DFT results

Glide on (111) with slip vector 1/2[1-10] in gallium nitride (GaN) [F-43m] (glide set) was studied in LDA on r²SCAN geometries (remark: not checked against measurements), where its unstable stacking-fault energy, relaxed only along the normal equals 6843 mJ/m². Glide on (111) with slip vector 1/2[1-10] in cadmium telluride (CdTe) [F-43m] (shuffle-type slip, both in-plane axes elongated by 2%) was studied in r²SCAN (remark: not checked against measurements), where its unstable stacking-fault energy, relaxed only along the normal equals 518 mJ/m², its position of the unstable stacking fault as a fraction of the slip vector (normal relaxation only) equals 0.5 and its τ_max (relaxed only along the normal) equals 3.76 GPa. Glide on (11-22) with slip vector 1/3[-1-123] in germanium (Ge) [P63/mmc] (d = 1.28 Å between the atomic planes on either side of the cut) was studied in LDA on r²SCAN geometries (remark: not checked against measurements), where its unstable stacking-fault energy, relaxed only along the normal equals 1827 mJ/m². Within PBEsol on r²SCAN geometries, glide on (111) with slip vector 1/2[1-10] in gallium phosphide (GaP) [F-43m] (shuffle set, normal strain of +3% (positive = tensile), energies as enthalpies at that constant normal stress) (remark: not checked against measurements) is found to have a γ_usf, relaxed parallel as well as perpendicular to the slip plane of 1283 mJ/m². Within r²SCAN, glide on (0001) with slip vector 1/3[1-100] in beryllium oxide (BeO) [P63mc] (glide set, εzz = −3% with z normal to the slip plane, energies as enthalpies at the resulting constant σzz) (remark: not checked against measurements) is found to have an unstable stacking-fault energy, relaxed only along the normal of 1917 mJ/m², a position of the unstable stacking fault as a fraction of the slip vector (normal relaxation only) of 0.5, a τ_max (relaxed only along the normal) of 38.86 GPa and a generalised stacking fault energy at complete slip, with relaxation restricted to the normal direction of 98.6 mJ/m². Within HSE06 on r²SCAN geometries, glide on (111) with slip vector 1/6[11-2] in indium antimonide (InSb) [F-43m] (glide set) (remark: not checked against measurements; the cell has little or no gap) is found to have an unstable stacking-fault energy, relaxed only along the normal of 929 mJ/m² and a generalised stacking fault energy at complete slip, with relaxation restricted to the normal direction of 33.1 mJ/m². Within r²SCAN, glide on (11-22) with slip vector 1/3[-1-123] in silicon carbide (SiC) [P63mc] (d = 0.99 Å between the atomic planes on either side of the cut) (remark: not checked against measurements) is found to have an unstable stacking-fault energy, relaxed only along the normal of 5277 mJ/m², a position of the unstable stacking fault as a fraction of the slip vector (normal relaxation only) of 0.75 and a τ_max (relaxed only along the normal) of 61.65 GPa. Within r²SCAN, slip by 1/6[11-2] on (111) in Cu [Fm-3m] (under 3% compressive strain along the plane's normal, counting the work against that constant stress) (remark: not checked against measurements) is found to have an unstable stacking-fault energy, relaxed only along the normal of 242 mJ/m², a position of the unstable stacking fault as a fraction of the slip vector (normal relaxation only) of 0.53, a τ_max (relaxed only along the normal) of 4.90 GPa and a generalised stacking fault energy at complete slip, with relaxation restricted to the normal direction of 61.6 mJ/m². Glide on (111) with slip vector 1/2[1-10] in boron nitride (BN) [F-43m] (glide set) was studied in r²SCAN (remark: not checked against measurements), where its unstable stacking-fault energy, relaxed only along the normal equals 11905 mJ/m², its position of the unstable stacking fault as a fraction of the slip vector (normal relaxation only) equals 0.5 and its τ_max (relaxed only along the normal) equals 159.62 GPa. Within LDA on r²SCAN geometries, glide on (111) with slip vector 1/6[11-2] in gallium antimonide (GaSb) [F-43m] (glide set, ε∥ = +2% (biaxial, in the slip plane, tension positive)) (remark: not checked against measurements) is found to have an unstable stacking-fault energy, relaxed only along the normal of 1029 mJ/m² and a generalised stacking fault energy at complete slip, with relaxation restricted to the normal direction of 60.6 mJ/m². Within PBEsol on r²SCAN geometries, glide on (10-10) with slip vector 1/3[-12-10] in ruthenium (Ru) [P63/mmc] (remark: not checked against measurements) is found to have an unstable stacking-fault energy, relaxed only along the normal of 1260 mJ/m². Within r²SCAN, glide on (111) with slip vector 1/2[1-10] in Ni3Ga [Pm-3m] (d = 2.04 Å between the atomic planes on either side of the cut) (remark: not checked against measurements) is found to have a γ_usf, relaxed parallel as well as perpendicular to the slip plane of 467 mJ/m² and a normalized displacement at the GSFE curve maximum, with sideways relaxation also allowed of 0.72. Slip by 1/3[-12-10] on (10-10) in ZnS [P63mc] (between atomic planes 2.20 Å apart) was studied in LDA on r²SCAN geometries (remark: not checked against measurements), where its unstable stacking-fault energy, relaxed only along the normal equals 980 mJ/m². Within r²SCAN, slip by 1/2[110] on (001) in ScN [Fm-3m] (between atomic planes 2.25 Å apart) (remark: not checked against measurements) is found to have an unstable stacking-fault energy, relaxed only along the normal of 2522 mJ/m², a position of the unstable stacking fault as a fraction of the slip vector (normal relaxation only) of 0.5 and a τ_max (relaxed only along the normal) of 28.68 GPa. Within HSE06 on r²SCAN geometries, shear displacement by [001] across the (110) plane in germanium dioxide (GeO2) [P42/mnm] (d = 0.70 Å between the atomic planes on either side of the cut) (remark: not checked against measurements) is found to have an unstable stacking-fault energy, relaxed only along the normal of 2102 mJ/m². Within r²SCAN, shear displacement by [001] across the (110) plane in iron monoaluminide (FeAl) [Pm-3m] (remark: not checked against measurements) is found to have an unstable stacking-fault energy, relaxed only along the normal of 1496 mJ/m², a position of the unstable stacking fault as a fraction of the slip vector (normal relaxation only) of 0.5 and a τ_max (relaxed only along the normal) of 21.61 GPa. Within HSE06 on r²SCAN geometries, glide on (110) with slip vector 1/2[1-10] in aluminum antimonide (AlSb) [F-43m] (remark: not checked against measurements) is found to have a γ_usf, relaxed parallel as well as perpendicular to the slip plane of 1195 mJ/m². Within HSE06 on r²SCAN geometries, glide on (001) with slip vector 1/2[110] in beryllium telluride (BeTe) [F-43m] (d = 1.42 Å between the atomic planes on either side of the cut) (remark: not checked against measurements) is found to have an unstable stacking-fault energy, relaxed only along the normal of 2367 mJ/m². Glide on (111) with slip vector 1/2[1-10] in lead selenide (PbSe) [Fm-3m] was studied in r²SCAN (remark: not checked against measurements; the crystal is soft or unstable, so it depends on the cell's height), where its γ_usf, relaxed parallel as well as perpendicular to the slip plane equals 294 mJ/m² and its normalized displacement at the GSFE curve maximum, with sideways relaxation also allowed equals 0.38. Within HSE06 on r²SCAN geometries, glide on (111) with slip vector 1/2[1-10] in boron arsenide (BAs) [F-43m] (glide set) (remark: not checked against measurements) is found to have an unstable stacking-fault energy, relaxed only along the normal of 6566 mJ/m². Slip by 1/3[-12-10] on (10-10) in InN [P63mc] (between atomic planes 2.01 Å apart, under 3% compressive strain along the plane's normal, counting the work against that constant stress) was studied in PBEsol on r²SCAN geometries (remark: not checked against measurements), where its unstable stacking-fault energy, relaxed only along the normal equals 1484 mJ/m². Within HSE06 on r²SCAN geometries, glide on (01-12) with slip vector 1/3[20-2-1] in gallium oxide (Ga2O3) [R-3c] (d = 1.43 Å between the atomic planes on either side of the cut) (remark: not checked against measurements) is found to have an unstable stacking-fault energy, relaxed only along the normal of 3456 mJ/m². Within LDA on r²SCAN geometries, glide on (111) with slip vector 1/2[1-10] in indium arsenide (InAs) [F-43m] (on the shuffle plane, hole density nh = 10×10²⁰ /cm³ (free carriers)) (remark: not checked against measurements) is found to have an unstable stacking-fault energy, relaxed only along the normal of 747 mJ/m². Within HSE06 on r²SCAN geometries, glide on (111) with slip vector 1/2[1-10] in silicon (Si) [Fd-3m] (shuffle plane, 3% compression along the slip-plane normal, work done against that constant stress included) (remark: not checked against measurements) is found to have an unstable stacking-fault energy, relaxed only along the normal of 1841 mJ/m². Within r²SCAN, glide on (110) with slip vector 1/2[1-10] in titanium carbide (TiC) [Fm-3m] (remark: not checked against measurements) is found to have an unstable stacking-fault energy, relaxed only along the normal of 2409 mJ/m², a position of the unstable stacking fault as a fraction of the slip vector (normal relaxation only) of 0.5 and a τ_max (relaxed only along the normal) of 26.64 GPa. Within PBEsol on r²SCAN geometries, glide on (01-11) with slip vector 1/3[2-1-10] in tungsten carbide (WC) [P-6m2] (remark: not checked against measurements) is found to have an unstable stacking-fault energy, relaxed only along the normal of 3604 mJ/m². Within PBEsol on r²SCAN geometries, glide on (111) with slip vector 1/2[1-10] in zinc telluride (ZnTe) [F-43m] (shuffle set) (remark: not checked against measurements) is found to have an unstable stacking-fault energy, relaxed only along the normal of 718 mJ/m². Within LDA on r²SCAN geometries, glide on (112) with slip vector 1/2[11-1] in tantalum (Ta) [Im-3m] (remark: not checked against measurements) is found to have an unstable stacking-fault energy, relaxed only along the normal of 895 mJ/m². Within r²SCAN, slip by 1/2[1-11] on (110) in RuTi [Pm-3m] (remark: not checked against measurements) is found to have a γ_usf, relaxed parallel as well as perpendicular to the slip plane of 1713 mJ/m² and a normalized displacement at the GSFE curve maximum, with sideways relaxation also allowed of 0.5. Slip by 1/6[11-2] on (111) in AlAs [F-43m] (in the glide set, under 2% compressive biaxial strain in the plane) was studied in LDA on r²SCAN geometries (remark: not checked against measurements), where its unstable stacking-fault energy, relaxed only along the normal equals 1429 mJ/m² and its generalised stacking fault energy at complete slip, with relaxation restricted to the normal direction equals 9.2 mJ/m². Glide on (001) with slip vector 1/2[110] in cobalt disilicide (CoSi2) [Fm-3m] (d = 1.33 Å between the atomic planes on either side of the cut) was studied in LDA on r²SCAN geometries (remark: not checked against measurements), where its unstable stacking-fault energy, relaxed only along the normal equals 3192 mJ/m². Glide on (110) with slip vector 1/2[1-11] in molybdenum (Mo) [Im-3m] (normal strain of −3% across the plane (negative = compressive), σ⊥ held at the resulting value and its work included) was studied in RPBE on r²SCAN geometries (remark: not checked against measurements), where its unstable stacking-fault energy, relaxed only along the normal equals 1598 mJ/m².